Computed values

According to r²SCAN, A15 Mo3Sn (space group Pm-3n) has a reflectance (450 nm) of 60 %, a reflectance (550 nm) of 62 %, a reflectance (633 nm) of 58 % and a reflectance (650 nm) of 58 %. According to r²SCAN, CsRbBi2O4 (space group C2) has an electron mass (along b) of 0.69 m_e, an electron mass (along [10−1]) of 0.83 m_e and an electron mass (at 22° from the normal to the ab plane) of 2.1 m_e. At the r²SCAN level, Nb2RuZn3 (space group P63/mmc) shows a reflectance (450 nm) of 60 %, a reflectance (550 nm) of 59 %, a reflectance (633 nm) of 59 % and a reflectance (650 nm) of 60 %. At the r²SCAN level, B4C (space group Cm) shows an elastic constant (C44) of 216 GPa, an elastic constant (C55) of 205 GPa, an elastic constant (C66) of 197 GPa, an elastic constant (C15) of -34.6 GPa, an elastic constant (C25) of 49.7 GPa and an elastic constant (C35) of 36.6 GPa. According to r2SCAN+rVV10, C22H42 (space group P-1) has an energy above hull of 84 meV/atom, a cohesive energy of 4.31 eV/atom and a density of 1.07 g/cm³. At the r²SCAN level, In4Sn5Bi (space group P4/mmm) shows a mean Bader charge (In) of 0.09 e, a mean Bader charge (Sn) of -0.07 e and a mean Bader charge (Bi) of -0.05 e. At the r2SCAN+U level, YMnO3 (space group P21/m) shows a mean Bader charge (Y) of 2.25 e, a mean Bader charge (Mn) of 1.78 e and a mean Bader charge (O) of -1.34 e. According to r²SCAN, RhCu4Au3 (space group I4/mmm) has a formation energy of -0.03 eV/atom. According to r2SCAN+U, Tl3AgPu2O9 (space group P-3m1) has an energy above hull of 286 meV/atom and a density of 9.44 g/cm³. According to r2SCAN+rVV10, RbReCl6 (space group R-3) has a calculated band gap with spin-orbit coupling of 0.00 eV. At the HSE level, Ba2LaRu3O12 (space group C2/m) shows a calculated band gap of 0.00 eV. According to r2SCAN+rVV10, GaSbTe3 (space group P21/m) has a shear modulus of 12.0 GPa, a Young's modulus of 30.6 GPa, a Poisson ratio of 0.27, a density of 5.74 g/cm³, a hydrostatic bulk modulus of 18.9 GPa and a universal anisotropy index of 2.6.